Calculated properties

Compound; System; Method; Remark; Result
Ni-site Sn in the Σ5 (310)/[001] symmetric tilt GB of NiAl with the CsCl structure; boundary loaded with 3.86 solute atoms per nm²; DFT (r2SCAN); the solute changed the boundary's structure; "shortest Sn-Ni distance 2.48 Å; shortest Sn-Sn distance 2.86 Å; shortest Sn-Al distance 2.92 Å; Bader charge of the Sn solute -0.14 e; expansion normal to the boundary, relative to the clean one 0.57 Å"
thermal ALD of IrAl on Al/Ir-terminated IrAl(110) from IrCp(CO)2, then Al(CH3CH(CH2)CH3)3; doses: 10 Pa for 2 s then 100 Pa for 10 s, with 5 s purges; a mean-field microkinetic model on optB88-vdW//rev-vdW-DF2 (worse than guessing on published processes); "this model missed its lab check; the model has no sink for the precursor's carbon, so any that stays limits growth; no growth of IrAl, with solid C favoured; that may be false, as this functional puts deposition too far uphill"; "net Al growth per cycle (100 °C) 0.00 atoms/nm²; net Ir growth per cycle (100 °C) 0.00 atoms/nm²; net Al growth per cycle (200 °C) 0.00 atoms/nm²; net Ir growth per cycle (200 °C) 0.00 atoms/nm²; net Al growth per cycle (400 °C) 0.00 atoms/nm²; net Ir growth per cycle (400 °C) 0.00 atoms/nm²"
glassy InGaZnO4; "In atom (neighbours O at 2.12, 2.13, 2.15, 2.19, 2.29 and 2.37 Å; nearest metal Ga at 3.08 Å; 3.29 Å from the defect) at interstitial H (charge 0; as H on metal; nearest metals Zn at 1.7 Å, Zn at 2.0 Å, Ga at 2.7 Å, Zn at 2.9 Å and In at 3.2 Å)"; DFT (r2SCAN); "a learned potential made the glass; this form is never the stable one in HSE06"; "net s spin on the atom (in its PAW sphere) -0.001 electrons; net p spin on the atom (in its PAW sphere) -0.001 electrons; net d spin on the atom (in its PAW sphere) 0.000 electrons"
glassy In2O3; In atom (bonded to 6 O at 2.11 to 2.59 Å), defect-free, melt-quenched sample 4; LAK on r2SCAN geometries; "such values missed their lab check, which had only other elements; a learned potential made the glass"; quadrupole coupling C_Q of ¹¹⁵In 218 MHz
gas-phase DI channel e⁻ + MoF4Cl2 → 2e⁻ + MoF4Cl⁺ + Cl; -; B2GP-PLYP-D3(BJ)//ωB97X-D3(BJ); not checked against measurements; thermochemical threshold energy at 0 K 11.57 eV
monolayer MoS2 + 11.5 Cl/nm² adsorbed; reaction Cl(g) → Cl(surface), 1.40 nm^2 surface supercell; HSE06//r2SCAN+rVV10; "not checked against measurements; a rebuilt layer, which a real surface needn't reach"; mean reaction energy (from zero up to this coverage) -1.01 eV
hydroxylated monoclinic ZrO2(-111), with 4.5 bridging OH per nm²; "C atom (in C9H17N2O3Zr; bonded to H, 2 C and Zr; C-C 1.39 to 1.41 Å, C-Zr 2.55 Å) of the adsorbed product of the step O-Zr(C5H5)(NMe2)2* + O3 → O-Zr(NMe2)2(C5H5O3)* (earlier: ZrCp(NMe2)3 binds at O-H and loses NMe2 as HNMe2), coverage 0.75 per nm²"; PBEsol ΔSCF on r2SCAN+rVV10 geometries; "not checked against measurements; the product may have lower forms"; core-level C 1s binding-energy shift (relative to C bonded to H, 2 C and Zr in gaseous ZrCp(NMe2)3) -0.24 eV
an O vacancy with added 2 H near the interface of amorphous HfO2 on amorphous InGa3Zn2O8; 5.8 Å into the amorphous HfO2 from interface 1; DFT (r2SCAN); "one site in one model; one charge is only metastable; the passivant doesn't stay bonded at the defect; the same calculation in HSE06 missed its lab check"; "transition level above valence band of amorphous InGa3Zn2O8 (+4/+3) 3.89 eV; transition level above valence band of amorphous InGa3Zn2O8 (+4/+2) 2.26 eV"
the aqueous cleavage of the Si-Si bond of Si(SiH3)F2-SiH3 (a cluster model of silicon) by water (helped by NH3); 3 further explicit waters, etchant at 1 mol/L, associative path; B3LYP-D4/C-PCM; this method missed its lab check; Gibbs energy rise at 25 °C (between the two points that set ωB97M-V's barrier) 57.0 kJ/mol
wurtzite AlN co-doped with Zn (8.33% of cation sites) and Si (8.33% of cation sites); (0001) film, in-plane biaxial strain -1%, a single quasi-random Al40Zn4Si4N48 configuration; DFT (LDA); not checked against measurements; "static permittivity perpendicular to c (at fixed strain) 8.29; static permittivity along c (at fixed strain) 9.74"
bare Mo(110) surface; ordered monolayer of the phosphonic acid C11H25O3P (R-PO(OH)2 → RPO3H* + ½ H2, R = undecyl), areal density 3.58 nm⁻², 1-molecule supercell; BEEF-vdW on rev-vdW-DF2 geometries; not checked against measurements; "reaction energy per molecule (from the uncoated surface and the gas, negative if favourable) -2.69 eV; work function of the uncoated surface 4.79 eV"
Si27C18O45H54 model of porous organosilicate glass (SiCOH) with two methyls for every three silicon atoms; reaction Si-CH3 + H2O → Si-OH + CH4 of one molecule with one Si-CH3 bond, one bond selected for low E_TS, r = 1.83 Å, θ(Si–C–X) = 110°/110°/112°, nearest neighbors of attacked Si: 3 O and 1 C, of leaving C: 3 H and 1 Si; r2SCAN+rVV10; the glass is a bond-switching model; "zero-point correction to the energy of the molecule beside the bond before it reacts (relative to the free gas and the empty glass) 0.06 eV; zero-point correction to the transition-state energy (relative to the free gas and the empty glass) -0.02 eV; zero-point correction to the reaction energy (from the free gas and the empty glass, with the by-product removed to the gas) 0.03 eV"
otherwise H-covered 4H-SiC(0001) with bilayer steps; "reaction CH3Cl(g) → CH3* + Cl* (dissociative adsorption; CH3 goes to the C atom and Cl to the Si atom) at an atom of a step's edge and a top atom bonded to it (bare C and bare Si), 2.62 nm² cell"; r2SCAN+rVV10; -; "zero-point correction to the activation barrier (from the adsorbed state) -0.11 eV; zero-point correction to the transition-state energy (relative to the separated reactants) -0.06 eV; zero-point correction to the adsorption energy before reaction 0.05 eV; zero-point correction to the reaction energy (from the separated reactants to the product) 0.10 eV"
F⁻ attack on a SiH2(OH)-SnH3 cluster representing SiGeSn with Si–Sn bond rupture in aqueous medium; 1 M etchant, +3 explicit H2O, direct reaction, no adduct formed; LC-ωPBE-D3(BJ)/SMD//B3LYP-D4; "this method missed its lab check; the change with temperature is unreliable; a lower path may exist"; log10 of the Eyring rate per bond in s⁻¹ (80 °C, 1 mol/L of etchant) 2.6
wurtzite GaN co-doped with Zn (8.33% of cation sites) and Si (8.33% of cation sites); zero external stress, random alloy modelled by one Ga40Zn4Si4N48 SQS; DFT-PBEsol; the same calculation in r2SCAN+rVV10 missed its lab check; "optical permittivity perpendicular to c 5.83; optical permittivity along c 6.05"
amorphous SiO2 slab carrying 4.1 F atoms per nm² of surface; "etch step (*O)SiF3 + FNO(g) → *ONO + SiF4(g) (FNO breaking the last Si-O back bond; once the site has reacted with 1 HF), Si site with initial Si-F bond lengths of 1.56, 1.57 and 1.57 Å and Si-O of 1.61 Å, cleavage of the 1.61 Å bond, 1.45 nm² surface cell"; r2SCAN+rVV10; "this method missed its lab check on barriers; a lower path may exist; one patch of a glass that a learned potential made; one site of one small amorphous model; the surface is metastable, as it has a lower form"; "activation barrier (from the adsorbed state) 0.31 eV; transition-state energy (relative to the separated reactants) 0.07 eV; reverse barrier (from the adsorbed products) 0.45 eV"